DFT-r2SCAN predicts that Ga15TcON15 [Cm, #8] has a bulk elastic modulus of 188 GPa. DFT-r2SCAN gives Ti7N9 [C2/m] a bulk elastic modulus of 236 GPa. r²SCAN+rVV10 gives Y6Mg3O2N2Se6F2 [P-1, #2] a bulk elastic modulus of 80 GPa. r²SCAN+U gives TiRuCl6 [Fdd2, #43] a bulk elastic modulus of 27 GPa. r²SCAN+U+rVV10 gives LiCrF6 [P-1] a bulk elastic modulus of 18 GPa. DFT-r2SCAN predicts that Fe3NiPt2 [C2/m] has a bulk elastic modulus of 203 GPa. DFT-r2SCAN predicts that HfTiN2 [P4/mmm] has a bulk elastic modulus of 283 GPa. DFT-r2SCAN gives BaLa9Al2N8 [P4mm, #99] a bulk elastic modulus of 83 GPa. r²SCAN+D4 gives ZnMo6S14Cl10 [R3m, #160] a bulk elastic modulus of 21 GPa. DFT-r2SCAN predicts that La5O2NS4 [C2/m, #12] has a bulk elastic modulus of 82 GPa. r²SCAN+U predicts that CuNi9O10 [P-1, #2] has a bulk elastic modulus of 209 GPa. DFT-r2SCAN gives half-Heusler TiRhSb a bulk elastic modulus of 155 GPa.